Within transition-state theory with Eckart tunneling on ωB97M-V//ωB97X-D3(BJ), the gas-phase ligand exchange MoH2(EtCp)2 + AlH3 → MoH3(EtCp) + AlH2(EtCp) (remark: not checked against measurements; in ωB97M-V at 300 °C it's limited by the products' separation, so only an upper bound; needs a change of spin, so may be far slower) is found to have a log10 of the reactive fraction of collisions (spin-triplet route, 100 °C, infinite-pressure limit) of -28.3, a log10 of the reactive fraction of collisions (spin-triplet route, 200 °C, infinite-pressure limit) of -21.3, a log10 of the reactive fraction of collisions (spin-triplet route, 300 °C, infinite-pressure limit) of -16.7 and a log10 of the reactive fraction of collisions (spin-triplet route, 400 °C, infinite-pressure limit) of -13.5.